DFT results

1. NaTaF6 (sodium tantalum fluoride) (Fm-3m, cubic): PBE0 V/N 18.7 A^3/atom
2. Li2Fe2P3O11 (Amm2, orthorhombic): r2SCAN+U V/N 10.9 A^3/atom
3. Sr3Co2O7 (I4/mmm): r2SCAN V/N 12.0 A^3/atom
4. YCoSi (yttrium cobalt silicide) (P4/nmm, tetragonal), spin-unpolarized: r2SCAN V/N 17.5 A^3/atom
5. BaNiSb2 (barium nickel antimonide) (Cccm, orthorhombic): PBE V/N 28.5 A^3/atom
6. BaCd2P2 (barium cadmium phosphide) (P-3m1, trigonal): r2SCAN V/N 25.7 A^3/atom
7. CuFe3O6 (Pc): r2SCAN V/N 9.8 A^3/atom
8. K2NiPdF6 (potassium nickel palladium fluoride) (R32, rhombohedral): r2SCAN+U V/N 14.1 A^3/atom
9. Na2AcBiO4 (sodium actinium bismuth oxide) (C2, monoclinic): r2SCAN V/N 16.2 A^3/atom
10. NiF3 (nickel fluoride) (R-3, rhombohedral): PBE+U V/N 11.7 A^3/atom
11. Hf2TiNbGe2 (hafnium titanium niobium germanide) (P4_2/mmc, tetragonal): r2SCAN V/N 17.9 A^3/atom
12. CsAgO2 (cesium silver oxide) (Cmcm, orthorhombic): r2SCAN V/N 24.2 A^3/atom